With the study of a defect (r2SCAN, against HSE06's band edges), we obtain for B on Si's site in 3C-SiC (F-43m) a dopant's formation energy in mid-gap of 1.92 eV.
With DFT-r2SCAN, we obtain for the (010) surface of W2Mo3Si3 (Ibam) a work function of 4.06 eV.
Calculations on an interstitial Cl atom (Clᵢ) in Mo₃NZn₃ (Fd3̄m) with DFT-r2SCAN yield a change of the cell's net moment with one Cl atom added of 0.00 μB.
With DFT-HSE06, we obtain for AgGaMgSe₃ (C222) a net magnetic moment of 0.00 μB per atom.
With DFT-PBEsol, we obtain for the (110) face of Cr₃NRh (Pm3̄m) a work function of 3.77 eV.
Calculations on Ba₃O₇Sn₂ (I4/mmm) with r2SCAN+rVV10 yield a volume of 15.3 Å³ per atom.
Calculations on Mg2AlAsN4 (P1) with DFT-r2SCAN yield a formation energy of -0.86 eV per atom.
With DFT-HSE06, we obtain for O₉Te₄ (R3̄) a calculated band gap of 3.61 eV.